Calculated properties

Calculations on S at the Σ5 (001) twist grain boundary in fcc Rh (one solute atom per 0.72 nm²) with DFT (r2SCAN) (remark: not checked against measurements) yield a free-surface segregation energy from a substitutional site in bulk Rh (negative if bound) (solute at its most stable site on either fracture surface) of -4.10 eV. Calculations on polar orthorhombic (Pca21) ZrO2 with Gd on 6.25% of the cation sites and compensating vacancies on 1.56% of the O sites ((111) film at -2% biaxial strain, one quasi-random Zr30Gd2O63 cell, single domain, axis 1 the long one and 3 along the polarization as counted from fluorite) with r²SCAN+rVV10 (remark: not checked against measurements; the polar phase is strongly distorted) yield an elastic constant C11 of 364 GPa, an elastic constant C22 of 433 GPa, an elastic constant C33 of 420 GPa, an elastic constant C23 of 148 GPa, an elastic constant C13 of 123 GPa and an elastic constant C12 of 145 GPa. Calculations on the etch step (*CH2)(*O)2SiF + HF(g) + NH3(g) → (*CH2)(*O)SiF2 + *OH + NH3(g) (HF breaking the Si-O back bond, with NH3 as the proton's relay; CH2 in place of one of the site's O neighbours) on low-cristobalite SiO₂(101) carrying 4.9 single silanol (≡Si–OH) sites per nm² (supercell cross-section 1.63 nm²) with HSE06-D3(BJ)//r²SCAN+rVV10 with a CCSD(T) cluster correction (remark: not checked against measurements; a better way to the gas may need less) yield a desorption energy of the gaseous product of 0.54 eV. With PBEsol on r²SCAN+rVV10 geometries, we obtain for rutile TiO2 with 2 La for Ti and 2 interstitial Li in 8 formula units (lowest arrangement found, stress-free, space group Ima2, the ideal rutile cell's axes a ≤ b) (remark: not checked against measurements) a mean Born effective charge of O along a of -2.54 e, a mean Born effective charge of O along b of -2.54 e, a mean Born effective charge of O along c of -2.65 e, a mean Born effective charge of Li along a of 1.13 e, a mean Born effective charge of Li along b of 1.13 e and a mean Born effective charge of Li along c of 1.01 e. Calculations on the reaction Ti(C6H6)2* → Ti(C6H6)* + C6H6* on Al-terminated γ-TiAl(110) with harmonic transition-state theory on RPBE//rev-vdW-DF2 (remark: may include the slab's own magnetism; the saddle is mainly another motion than the bond's breaking; the reactant is unbound in this method, so this means little) yield a log10 of the forward rate constant in s⁻¹ (200 °C) of -1.0, a log10 of the forward rate constant in s⁻¹ (300 °C) of 1.3 and a log10 of the forward rate constant in s⁻¹ (400 °C) of 3.0. With PBEsol on r²SCAN+rVV10 geometries, we obtain for wurtzite AlN with Ca replacing Al at the 180° domain wall on (11-20) (armchair-type IDB, defect with net charge -1e, defect coverage of one per 107 Å², planar wall displacement) (remark: not checked against measurements; uncorrected for its images' field, which can attract the wall) a barrier for the wall to step through the defect (easier direction) of 1.691 eV, a barrier for the wall to step through the defect (harder direction) of 1.692 eV, a highest overall climb for the wall to pass the defect (easier direction) of 2.011 eV and a highest overall climb for the wall to pass the defect (harder direction) of 2.012 eV. With LAK on r²SCAN geometries, we obtain for an O atom (bonded to 2 In and 1 Ga at 1.86 to 2.12 Å) in amorphous In-Ga-Zn-O (In:Ga:Zn = 2:3:1) (melt-quench model no. 2, without defects) (remark: such values missed their lab check; a learned potential made the glass) a quadrupole coupling C_Q of ¹⁷O of 4.76 MHz. Calculations on the reaction O-H* + Hf(OtBu)4 → O-Hf(OtBu)3* + tBuOH (Hf(OtBu)4 = tetrakis(tert-butoxo)hafnium) at a full inhibitor layer of acetylacetone (enol) (bound by Hacac + OH* → C5H7O2* + H2O; 3.3 per nm²), less one molecule per cell, on a-HfO₂ (6.7 OH/nm²) (simulation cell cross-section 1.19 nm²) with HSE06-D3(BJ)//r²SCAN+rVV10 (remark: not checked against measurements; a surface atom is drawn up, over an unknown barrier; an unconfirmed saddle; one patch of a glass that a learned potential made) yield a transition-state energy (relative to the separated reactants) of 1.07 eV and a shift of the transition-state energy by the inhibitor (inhibited less uninhibited surface, each at its best site) of 3.20 eV.